| crystal | symmetry | system | method | remark | formation energy from the elements [eV/atom] | lab value |
|---|---|---|---|---|---|---|
| ordered MgS0.2Te0.8 | #160 | - | PBEsol | - | -0.90 | - |
| AuPdSn2 | #156 | - | optB88-vdW | doubtful: it includes the strain energy of another functional's geometry | -0.33 | - |
| O6PbSrV2 | #38 | - | PBE+U | - | -2.50 | - |
| CdIn | Cmmm | - | PBE | - | 0.03 | - |
| Nb2P3Ta | #38 | - | PBE | doubtful | -1.01 | - |
| Fe3Sc2Si | #194 | - | PBE | - | -0.51 | - |
| In2NiAg | F-43m | - | PET-OMat-S (machine-learned potential) | - | 0.20 | - |
| ordered SnS0.5Se1.5 | #156 | - | optB88-vdW | doubtful: it includes the strain energy of another functional's geometry | -0.30 | - |
| CdMn2O4 | #88 | - | r2SCAN | not the ground state | -1.89 | - |
| GaSbSe2Te | #160 | - | PBEsol+D3(BJ) | doubtful: it includes the strain energy of another functional's geometry | -0.25 | - |
| B1 AlN | - | - | PET-OMat-S+D3(BJ) (machine-learned potential) | - | -1.45 | AlN (wurtzite, P63mc): formation enthalpy -318.4 kJ/mol (300 K) |
| CdCuGe2O6 | #146 | - | r2SCAN+D3(BJ) | doubtful: it includes the strain energy of another functional's geometry | -1.49 | - |
| AlBiO3 | #140 | - | PBE | doubtful: it includes the strain energy of another functional's geometry | -1.98 | - |
| Ge2PbSn | #115 | - | PBEsol | - | 0.16 | - |
| HgMn3Te4 | #164 | moments aligned ferromagnetically | PBE | - | -0.09 | - |
| fluorite-type PtSn2 | Fm-3m | - | PBE | - | -0.44 | - |
| Li3PTe4 | #121 | - | PET-OMAD-S (machine-learned potential) | doubtful: it relaxed to a cell whose proportions differ from the given one's by over 8% | -0.43 | - |
| GeLi2O4Zn | #12 | - | PBE+D3(BJ) | - | -1.82 | - |
| CdHgMgS3 | #156 | - | PBEsol | - | -0.73 | - |
| ordered Ga0.5Al0.5As | #5 | - | PBE | - | -0.42 | - |
| ordered W0.375Mo0.625N | #187 | - | MACE-MPA-0 (machine-learned potential) | - | -0.35 | - |
| NbSSe | #187 | - | PBE+D3(BJ) | - | -1.00 | - |
| Cd2O7Re2 | #227 | - | PBEsol | - | -1.37 | - |
| O4TiV | #113 | - | PBE | doubtful: it includes the strain energy of another functional's geometry | -2.65 | - |
| C3Mo2W | #187 | - | PBEsol | - | -0.23 | - |
| Cd2Hg3Se2Te3 | #8 | - | r2SCAN+rVV10 | doubtful: it includes the strain energy of another functional's geometry | -0.34 | - |
| ordered Ge0.25Si0.75 | #156 | - | PET-MAD-S 1.6 (machine-learned potential) | - | 0.01 | - |
| Sr2HfPbO6 | Amm2 | - | r2SCAN | - | -2.78 | - |
| Ge2LuMgY | #65 | - | PBEsol | - | -0.81 | - |
| CaNa2S4Zr | #7 | - | PBEsol | - | -1.58 | - |
| O5Ta2 | #55 | - | MACE-MPA-0 (machine-learned potential) | - | -2.96 | O5Ta2 (phase not stated): formation enthalpy -488.8 kcal/mol (298 K, combustion calorimetry) |
| Br3InSn | #62 | - | PBEsol | - | -0.82 | - |